Simulation summary

crystal, space group, case, method, remark, result
Zn₂SiO₄-II, -, "Zn_Si⁰, 28-atom cell", PBE+D3, -, total spin magnetic moment of the cell 2 μB; largest local magnetic moment (spin contribution) 0.372 μB
PbSi5Ge6, P3m1, "Sb substituting for Ge (site 2 of 6), 1 in 18", LDA, doubtful: it includes the strain energy of another functional's geometry, substitutional energy 0.87 eV
CuPt-ordered Ga₂AsSb, -, "Ge_As, 1 in 7", PBEsol, -, "a-axis lattice constant 4.152 Å; lattice parameter c 20.56 Å; doped-site bond distance d_avg, averaged over the 4 nearest neighbours 2.452 Å; change in average atomic volume -0.288 %"
HfTi₂N₃, "P3̄m1, No. 164", -, PBE, -, average volume per atom 10.4 A^3/atom